{"formula": "cobalt monoaluminide (CoAl)", "sg": "R-3m", "xc": "LDA", "volume [Å³/atom]": 10.9}